{"formula": "AgCuNiSn(110)", "sg": "F-43m, No. 216", "case": "8.9 Å film", "xc": "DFT-PBEsol", "calculated band gap [eV]": 0.00}
{"formula": "BaCaF4(11-20)", "sg": "R-3m, No. 166", "case": "8.3 Å film", "xc": "DFT-PBEsol", "calculated band gap [eV]": 5.64}
{"formula": "Ge3Si", "sg": "P63mc", "case": "(10-10) surface, 13.9 Å film, hydrogen-capped", "xc": "HSE06@PBE", "calculated band gap [eV]": 1.22}
{"formula": "CoCuSn2(10-10)", "sg": "P-3m1, No. 164", "case": "10.3 Å film", "xc": "RPBE", "calculated band gap [eV]": 0.00}
{"formula": "γ-Si2GeN4", "xc": "PBE+D3(BJ)", "calculated band gap [eV]": 3.04}
{"formula": "hexagonal Gd2O3", "sg": "P-3m1", "case": "(0001) surface, 17.5 Å film", "xc": "DFT-PBEsol", "calculated band gap [eV]": 3.00, "measured": "bulk Gd2O3 (cubic, Ia-3): band gap 5.4 eV"}
{"formula": "Al6P2Sb3As", "sg": "Cm, No. 8", "xc": "HSE06@PBE", "calculated band gap [eV]": 1.22}
{"formula": "barite-type KO4Cl(001)", "case": "7.4 Å film", "xc": "DFT-PBE", "calculated band gap [eV]": 5.48, "measured": "bulk KO4Cl (Pnma): band gap 6.0 eV (approximate value)"}
{"formula": "Cs2SeBr6 (cesium hexabromoselenate)", "sg": "Fm-3m, No. 225", "case": "(111) surface, 6.2 Å film", "xc": "HSE06@PBE", "calculated band gap [eV]": 3.00}
{"formula": "HfZrS2Se2", "sg": "C2", "xc": "DFT-PBEsol", "calculated band gap [eV]": 1.60}
{"formula": "Bi3SbS2Te2Se2", "sg": "Cm, No. 8", "xc": "HSE06+D3(BJ)", "calculated band gap [eV]": 0.49}
{"formula": "L21 NbRu2Al(110)", "case": "4.3 Å film", "xc": "DFT-r2SCAN", "calculated band gap [eV]": 0.00}
{"formula": "Zn2SeTe(11-20)", "sg": "R3m, No. 160", "case": "6.2 Å film", "xc": "HSE06@PBE", "calculated band gap [eV]": 2.45, "measured": "bulk ZnSe0.5Te0.5 (alloy, F-43m): band gap 2.12 eV"}
{"formula": "ZrSnS4", "sg": "P2/m", "case": "sheet, 2 layers", "xc": "r2SCAN+rVV10", "calculated band gap [eV]": 0.56}
{"formula": "GaAs (gallium arsenide)", "xc": "PBE0", "calculated band gap [eV]": 1.64, "measured": "band gap 1.43 eV (bulk)"}
{"formula": "Cd2AsCl(11-20)", "sg": "P3m1, No. 156", "case": "8.9 Å film", "xc": "DFT-HSE06", "calculated band gap [eV]": 1.44}